{"formula": "Na8ZnMn2O3F8", "sg": "P3m1", "xc": "r2SCAN+U", "formation enthalpy [eV/atom]": -2.64}
{"formula": "orthorhombic Fe₂YGeC", "sg": "Cmcm", "case": "nonmagnetic calculation", "xc": "r2SCAN", "formation enthalpy [eV/atom]": -0.25}
{"formula": "rhombohedral Ga₃ScO₆", "sg": "R3", "xc": "r2SCAN", "formation enthalpy [eV/atom]": -2.48}
{"formula": "tetragonal Cr₃LaAs₃", "sg": "P4/nmm", "xc": "r2SCAN+rVV10", "formation enthalpy [eV/atom]": -0.53}
{"formula": "tetragonal RuGaO₄", "sg": "P4̄2₁m", "xc": "HSE06", "formation enthalpy [eV/atom]": -1.30}
{"formula": "orthorhombic HfNiYN₃", "sg": "Imm2", "xc": "r2SCAN", "formation enthalpy [eV/atom]": -1.35}
{"formula": "monoclinic TiZn₂Te₄", "sg": "Pm", "xc": "r2SCAN+rVV10", "formation enthalpy [eV/atom]": -0.62}
{"formula": "LiMgGaAlPbBi", "sg": "Pm", "xc": "r2SCAN", "formation enthalpy [eV/atom]": -0.23}
{"formula": "tetragonal MnVTiC", "sg": "I4mm", "xc": "r2SCAN", "formation enthalpy [eV/atom]": -0.52}
{"formula": "orthorhombic W₂TiO₇", "sg": "Pbam", "xc": "r2SCAN+U+rVV10", "formation enthalpy [eV/atom]": -2.36}
{"formula": "trigonal Ga₂LaP₃", "sg": "P3m1", "xc": "r2SCAN+rVV10", "formation enthalpy [eV/atom]": -0.87}
{"formula": "Co3ZnAl2", "sg": "P4/mmm", "xc": "PBEsol", "formation enthalpy [eV/atom]": -0.42}